First-principles data

CaBi2Se4 [#166]
functional: r2SCAN+rVV10
highest mode slope: 2.7 cm-1/GPa
highest mode Gruneisen parameter: 0.40
least Gruneisen parameter of modes from 50 cm-1: 0.39
bulk modulus: 34 GPa

V3GaN [#63]
functional: r²SCAN
highest phonon frequency: 643 cm-1
mean phonon frequency: 298 cm-1
Debye temperature of the mean phonon frequency: 572 K
widest phonon gap: 205 cm-1
zero point energy: 55.4 meV/atom
isochoric specific heat at 298 K: 0.435 J/(g K)